Computed values

diffusion of the interstitial H along the coincidence interface of C54 TiSi2(001) with Ru(0001), matched at 1:3 surface cells, rotated by 29.9°, Ru strained by 2% and 1.4%, with a the shortest axis and c the longest by DFT-r2SCAN (remark: this method missed its lab check; an idealized interface; the defect probably lies lower away from the interface) → segregation energy from the same defect in bulk TiSi2 (negative if bound) -0.11 eV